crystal  case  functional  remark  result
otherwise hydrogen-covered silicon (110) face  band of the twist of SiH2 bonded to two Si (mixed with the rock of SiH3 bonded to Si; one mode per cell) at the reacting site after the step Si2H6(g) → Si2H5* + H* (at two bonded surface atoms (bare Si and bare Si)), 1.3 nm² per periodic cell  rev-vdW-DF2  not checked against measurements; the product may have lower forms  infrared intensity (per cell, field normal to the surface) 2.5 km/mol
amorphous SiO$_{2}$ with a surface OH density of 4.1 nm⁻²  band of the torsion of OH bonded to Si (2 modes per cell) at the reacting site before the step O-H* + O-MoCl4* → (O)2MoCl3* + HCl (earlier: MoCl5 binds at O-H and loses Cl as HCl), 1.5 nm² per periodic cell  PBEsol  not checked against measurements; one small patch, and a learned potential made the glass  infrared intensity (per cell, field normal to the surface) 20 km/mol
(0001)-oriented β-Si$_{3}$N$_{4}$ with 6.0 NH$_{2}$ and 6.0 NH surface species per nm²  band of the symmetric N-H stretch of weakly hydrogen-bonded NH2 bonded to Si (3 modes per cell) at the reacting site before the step N-H* + HfCp(NMe2)3 → N-Hf(C5H5)(NMe2)2* + HNMe2, 1.5 nm² per periodic cell  PBEsol  not checked against measurements; rough, from few k-points  infrared intensity (per cell, summed over both in-plane directions) 760 km/mol